{"formula": "Ca4MgAg", "sg": "F-43m", "xc": "r2SCAN meta-GGA", "shortest Ca–Ag distance [Å]": 3.07, "shortest Mg–Mg bond length [Å]": 3.23, "shortest Ca–Mg distance [Å]": 3.61}
{"formula": "orthorhombic AlZn₅Pt₆", "sg": "Immm", "xc": "r2SCAN meta-GGA", "spectral width of the hyperbolic regime [eV]": 0.00, "avg. Im ε_inter for λ from 800 to 2500 nm": 15}
{"formula": "rhombohedral PuLa₃K₄O₈", "sg": "R3̄m", "xc": "r2SCAN meta-GGA", "hole effective mass in the ab plane [m_0]": 44}
{"formula": "monoclinic ZnHf₃N", "sg": "C2/m", "xc": "r2SCAN meta-GGA", "5d-projected local density of states at the Fermi level per eV per hafnium atom": 0.42, "3d-projected local density of states at the Fermi level per eV per zinc atom": 0.012, "2p-projected local density of states at the Fermi level per eV per nitrogen atom": 0.068}
{"formula": "monoclinic ScY₂LaSe₄", "sg": "P2/m", "xc": "r2SCAN meta-GGA", "spectral width of the hyperbolic regime [eV]": 0.00, "avg. Im ε_inter for λ from 800 to 2500 nm": 4.2}
{"formula": "monoclinic In₂Au₂Ca", "sg": "P2₁/m", "xc": "r2SCAN meta-GGA", "mean Bader basin volume V_Bader of Ca [Å3]": 14.6, "mean Bader basin volume V_Bader of Au [Å3]": 28.1, "mean Bader basin volume V_Bader of In [Å3]": 23.4}
{"formula": "Li3Gd(BO3)2", "sg": "P21/c", "xc": "r2SCAN meta-GGA", "stiffness coefficient c44 [GPa]": 42.8, "stiffness coefficient c55 [GPa]": 52.1, "stiffness coefficient c66 [GPa]": 45.4, "stiffness coefficient c15 [GPa]": -8.0, "stiffness coefficient c25 [GPa]": 0.8, "stiffness coefficient c35 [GPa]": -5.7}
{"formula": "orthorhombic BiSn₃Mg₆", "sg": "Cmc2₁", "xc": "r2SCAN meta-GGA", "number of 5s electrons per tin atom in filled states": 1.7, "occupied Sn 5s band centre relative to EF [eV]": -7.32, "number of 5p electrons per tin atom in filled states": 4.0, "occupied Sn 5p band centre relative to EF [eV]": -2.16, "number of 6s electrons per bismuth atom in filled states": 1.9, "occupied Bi 6s band centre relative to EF [eV]": -10.61}
{"formula": "Y2MgNi2", "sg": "P4/mbm", "xc": "r2SCAN meta-GGA", "DOS at the Fermi level [per eV per atom]": 0.72}
{"formula": "Cs2Ba2(CO3)3", "sg": "I213", "xc": "r2SCAN meta-GGA", "hydrostatic bulk modulus [GPa]": 40.9}
{"formula": "monoclinic Sn₂Ga₃In₇", "sg": "P2/m", "xc": "r2SCAN meta-GGA", "spectral width of the hyperbolic regime [eV]": 0.00, "avg. Im ε_inter for λ from 800 to 2500 nm": 84}
{"formula": "monoclinic Zn₄Cu₃Ir₂", "sg": "C2/m", "xc": "r2SCAN meta-GGA", "interband contribution to ε2 at 0.5 eV": 100, "interband contribution to ε2 at 0.75 eV": 48, "interband contribution to ε2 at 1 eV": 32, "interband contribution to ε2 at 1.25 eV": 29, "interband contribution to ε2 at 1.5 eV": 25, "interband contribution to ε2 at 2 eV": 18}